Simulation summary

Compound & Symmetry & System & Theory & Vacuum work function [eV] \\
\hline
hexagonal ScRuSn & P$\bar{6}$2m & (30$\bar{3}$2) slab & r²SCAN & 4.1 \\